Computed values

We ran HISS on oxygen vacancy near the GeO$_{2}$/Ge(001) interface (layer: amorphous GeO$_{2}$, distance from interface 1: 4.1 Å, bonded atoms: 2 Ge) (remark: one site in one model; shallow levels aren't counted) and found that its charge state stable for all Fermi levels in the Ge band gap is 0.00 e.